Calculated properties

C (P63/mmc), graphitic structure, in tension along [0001], other stresses relaxed by optB88-vdW (remark: not checked against measurements) -> engineering tensile strain at the peak stress 17.5 %
SrTiO₃ (#221), cubic perovskite structure, in tension along [100], other stresses relaxed by PBEsol (remark: not checked against measurements; in r2SCAN the structure is unstable, or nearly so, even before it's strained; earlier instabilities weren't tested) -> engineering tensile strain at the peak stress 22.5 %
LiTaO₃ (#161), LiNbO3-type structure, in tension along [10-1-1], other stresses relaxed by RPBE (remark: not checked against measurements) -> engineering tensile strain at the peak stress 6.2 %
CoSi₂ (#225), fluorite-type structure, in tension along [210], other stresses relaxed by RPBE (remark: not checked against measurements; in r2SCAN an instability sets in before the peak) -> engineering tensile strain at the peak stress 32.5 %
Au (Fm-3m), in tension along [100], other stresses relaxed by r2SCAN (remark: not checked against measurements; in r2SCAN an instability sets in before the peak) -> engineering tensile strain at the peak stress 32.5 %
CeO₂ (#225), fluorite-type structure, in tension along [111], other stresses relaxed by PBEsol (remark: not checked against measurements) -> engineering tensile strain at the peak stress 15 %
NiSi (#62), MnP-type structure, axes b < a < c, in tension along [101], other stresses relaxed by PBEsol (remark: not checked against measurements; not well converged with the k-mesh, so an early peak may not be real; the crystal gives way abruptly) -> engineering tensile strain at the peak stress 3.8 %
Si (#227), in tension along [111], other stresses relaxed by RPBE (remark: not checked against measurements) -> engineering tensile strain at the peak stress 17.5 %
TaN (#225), in tension along [111], other stresses relaxed by RPBE (remark: not checked against measurements; in r2SCAN the structure is unstable, or nearly so, even before it's strained; another distortion may set in much earlier; earlier instabilities weren't tested) -> engineering tensile strain at the peak stress 50 %
In (#139), body-centred tetragonal structure, in tension along [001], other stresses relaxed by PBEsol (remark: not checked against measurements; in r2SCAN the structure is unstable, or nearly so, even before it's strained; earlier instabilities weren't tested) -> engineering tensile strain at the peak stress 40 %
InP (#216), in tension along [111], other stresses relaxed by PBEsol (remark: not checked against measurements) -> engineering tensile strain at the peak stress 17.5 %
MoSi₂ (#139), C11b structure, in tension along [101], other stresses relaxed by RPBE (remark: not checked against measurements; in r2SCAN an instability sets in before the peak) -> engineering tensile strain at the peak stress 15 %